Simulation summary

Compound; Space group; System; measured; Method; Result
ZrGe3; Cmcm; -; -; DFT (r2SCAN); "theoretical density 6.97 g/cm^3; energy relative to the most stable decomposition products 98 meV per atom; cohesive energy per atom 4.70 eV atom⁻¹; total DOS at the Fermi energy 0.26 per eV per atom"
C54 TiSi2; Fddd; -; density 3.9 g/cm³ (orthorhombic); DFT (PBEsol); "theoretical density 4.18 g/cm^3; energy relative to the most stable decomposition products -102 meV per atom; total DOS at the Fermi energy 0.37 per eV per atom"
ordered TiGa0.5Al0.5; P4/mmm; -; -; DFT (r2SCAN); "theoretical density 5.05 g/cm^3; energy relative to the most stable decomposition products 11 meV per atom; total DOS at the Fermi energy 0.70 per eV per atom"
CsIr2Si2; I4/mmm; spin-restricted; -; r²SCAN+rVV10; "theoretical density 8.04 g/cm^3; cohesive energy per atom 5.57 eV atom⁻¹; total DOS at the Fermi energy 0.494 per eV per atom"
silica; P-1; -; "SiO2 (hexagonal quartz-like): density 2.65 g/cm³; SiO2 (phase not stated): cohesive energy 6.43 eV per atom (heats of formation)"; DFT (r2SCAN); "theoretical density 1.92 g/cm^3; energy relative to the most stable decomposition products 23 meV per atom; cohesive energy per atom 6.45 eV atom⁻¹"
V5B12; R-3m; -; -; DFT (r2SCAN); "theoretical density 4.67 g/cm^3; energy relative to the most stable decomposition products -4 meV per atom; cohesive energy per atom 6.43 eV atom⁻¹; total DOS at the Fermi energy 0.17 per eV per atom"
ThPo2; P-3m1; -; -; r²SCAN+U+rVV10; "theoretical density 8.55 g/cm^3; energy relative to the most stable decomposition products 53 meV per atom"
Fe4GaGe; P-62m; -; -; DFT (r2SCAN); "theoretical density 6.57 g/cm^3; cohesive energy per atom 4.12 eV atom⁻¹; total DOS at the Fermi energy 0.507 per eV per atom"
CaZnGa4O8; F-43m; -; -; DFT (r2SCAN); "theoretical density 5.48 g/cm^3; energy relative to the most stable decomposition products 58 meV per atom; cohesive energy per atom 4.83 eV atom⁻¹"
K6SrSi4O12; C2/m; -; -; DFT (r2SCAN); "theoretical density 2.78 g/cm^3; energy relative to the most stable decomposition products 47 meV per atom; cohesive energy per atom 5.25 eV atom⁻¹"
FeNi11Ga2Al2; P4/mmm; -; -; DFT (r2SCAN); "theoretical density 8.34 g/cm^3; energy relative to the most stable decomposition products 20 meV per atom; cohesive energy per atom 4.63 eV atom⁻¹; total DOS at the Fermi energy 0.51 per eV per atom"
Sc2ReSi2; Immm; -; -; DFT (r2SCAN); "theoretical density 6.46 g/cm^3; energy relative to the most stable decomposition products 44 meV per atom; cohesive energy per atom 5.71 eV atom⁻¹; total DOS at the Fermi energy 0.61 per eV per atom"
Ru3GaGeAs; Amm2; -; -; DFT (r2SCAN); "theoretical density 10.54 g/cm^3; energy relative to the most stable decomposition products 88 meV per atom; cohesive energy per atom 4.97 eV atom⁻¹; total DOS at the Fermi energy 0.23 per eV per atom"
Pd5Bi2; I-42d; -; -; DFT (r2SCAN); "theoretical density 11.49 g/cm^3; energy relative to the most stable decomposition products 211 meV per atom; cohesive energy per atom 3.63 eV atom⁻¹; total DOS at the Fermi energy 0.47 per eV per atom"
Ba3CrO5; I4/mcm; -; -; DFT (r2SCAN); "theoretical density 5.81 g/cm^3; energy relative to the most stable decomposition products -9 meV per atom; cohesive energy per atom 5.43 eV atom⁻¹"
NbFeAl; Imma; -; -; DFT (r2SCAN); "theoretical density 6.69 g/cm^3; energy relative to the most stable decomposition products -6 meV per atom; cohesive energy per atom 5.21 eV atom⁻¹; total DOS at the Fermi energy 0.61 per eV per atom"
MgTa2F12; I4_1/amd; -; -; DFT (r2SCAN); "theoretical density 4.10 g/cm^3; energy relative to the most stable decomposition products 32 meV per atom; cohesive energy per atom 5.43 eV atom⁻¹"
AgAuSc2O4; P2/m; -; -; r²SCAN+rVV10; "theoretical density 6.98 g/cm^3; cohesive energy per atom 5.86 eV atom⁻¹"
NaSc3In2Se6; Cmcm; -; -; DFT (r2SCAN); "theoretical density 4.79 g/cm^3; energy relative to the most stable decomposition products 47 meV per atom; cohesive energy per atom 4.26 eV atom⁻¹"
CsCu2VTe4; Ama2; -; -; DFT (r2SCAN); "theoretical density 5.29 g/cm^3; energy relative to the most stable decomposition products -17 meV per atom; cohesive energy per atom 3.34 eV atom⁻¹"
AgCuAl2O4; C2/c; -; -; r²SCAN+rVV10; "theoretical density 5.80 g/cm^3; cohesive energy per atom 5.54 eV atom⁻¹"
HfCoH2; Cmcm; -; -; DFT (r2SCAN); "theoretical density 10.74 g/cm^3; energy relative to the most stable decomposition products 12 meV per atom; cohesive energy per atom 4.35 eV atom⁻¹; total DOS at the Fermi energy 0.20 per eV per atom"
La2Ru2Sn; C2/c; -; -; DFT (r2SCAN); "theoretical density 8.37 g/cm^3; energy relative to the most stable decomposition products 34 meV per atom; cohesive energy per atom 5.22 eV atom⁻¹; total DOS at the Fermi energy 0.34 per eV per atom"
antimony monoiodide; C2/m; -; -; r²SCAN+rVV10; "theoretical density 5.40 g/cm^3; energy relative to the most stable decomposition products 29 meV per atom; cohesive energy per atom 2.34 eV atom⁻¹"
ZnAl; R-3m; -; -; DFT (r2SCAN); "theoretical density 5.04 g/cm^3; energy relative to the most stable decomposition products 33 meV per atom; cohesive energy per atom 2.50 eV atom⁻¹; total DOS at the Fermi energy 0.32 per eV per atom"
Mg3Pt17Ga4; P422; -; -; DFT (r2SCAN); "theoretical density 16.89 g/cm^3; energy relative to the most stable decomposition products 24 meV per atom; cohesive energy per atom 5.29 eV atom⁻¹; total DOS at the Fermi energy 0.57 per eV per atom"
BaAc5Te8; I-4; -; -; r²SCAN+rVV10; "theoretical density 7.57 g/cm^3; energy relative to the most stable decomposition products -15 meV per atom; cohesive energy per atom 4.88 eV atom⁻¹; total DOS at the Fermi energy 0.56 per eV per atom"
zinc oxide; Cmmm; -; "ZnO (P63mc): cohesive energy 728.18 kJ/mol (standard enthalpy of atomisation at 298 K); ZnO (zincite, P63mc): density 5.6 g/cm³"; DFT (r2SCAN); "theoretical density 6.01 g/cm^3; energy relative to the most stable decomposition products 84 meV per atom; cohesive energy per atom 3.68 eV atom⁻¹"
Pd2Cu; P-3m1; no spin; -; DFT (r2SCAN); "theoretical density 11.00 g/cm^3; cohesive energy per atom 4.09 eV atom⁻¹; total DOS at the Fermi energy 1.07 per eV per atom"
La2Ta12O33; Cmmm; -; -; DFT (r2SCAN); "theoretical density 7.54 g/cm^3; cohesive energy per atom 7.40 eV atom⁻¹"
Bi3ScTa12O36; Pm; -; -; r²SCANh; "theoretical density 8.72 g/cm^3; energy relative to the most stable decomposition products 31 meV per atom"
LaAcCoAlO6; P4/nmm; -; -; DFT (r2SCAN); "theoretical density 8.15 g/cm^3; energy relative to the most stable decomposition products 5 meV per atom; cohesive energy per atom 6.36 eV atom⁻¹"